Simulation summary

Calculations on the band of the bend of SiH bonded to C and two Si (mixed with the C-Si stretch of SiH3 bonded to C; skeletal bend at C bonded to four Si; the higher in wavenumber of 2 such; one mode per cell) at the reacting site after the step SiH4(g) → SiH3* + H* (at the two atoms of one dimer (bare Si and bare C)) on clean Si(001)-2×1 (2.4 nm² cell) with r2SCAN+rVV10 (remark: the structure has an imaginary mode, so may not be a minimum; the product may have lower forms) yield a vibrational frequency in the harmonic approximation of 791 cm-1.
With HSE06 at r2SCAN's lattice, we obtain for a Zr–C defect pair (Zr(Si)–C(O)) in α-quartz O2Si (charge +2, C1 symmetry, local vibrational mode: the only one, mainly a stretch of O-C) (remark: its lab check passed, but had no case like this) a vibrational frequency in the harmonic approximation of 1610 cm-1.
Calculations on a Zr–Si defect pair (Zr(Hf)–Si(Hf)) in monoclinic HfO2 (charge 0, C1 symmetry, local vibrational mode: the highest of 2, mainly a stretch of O-Si) with HSE06 at r2SCAN's lattice (remark: its lab check passed, but had no case like this; the structure may be metastable in r2SCAN) yield a vibrational frequency in the harmonic approximation of 944 cm-1.